First-principles data

| Formula | Symmetry | System | Theory | Remark | Result |
|---|---|---|---|---|---|
| monoclinic HfO2 | P21/c | La on Hf's site next to a vacancy of O, on the O site with 3 Hf neighbours at a mean 2.08 Å, net spin 0 μB at charge +1 and 1 μB at charge 0 | r²SCAN | the host also self-traps holes; such barriers missed their lab check, and real ones can be far lower | classical activation energy for hole capture at charge 0, from the CC diagram 1.13 eV; Marcus activation energy for hole capture by the defect in charge state 0 0.85 eV |
| 4H-SiC | P63mc | S on Si's site, on the quasi-cubic site of Si, net spin 0 μB at charge 0 and 1 μB at charge -1, in a metastable form at charge 0 | r²SCAN | from an extrapolated curve; such barriers missed their lab check, and real ones can be far lower | classical barrier for electron capture at charge state 0 (configuration-coordinate diagram) 0.02 eV; E_b (Marcus), electron capture, q = 0 0.02 eV; Marcus activation energy for hole capture by the defect in charge state -1 2.02 eV |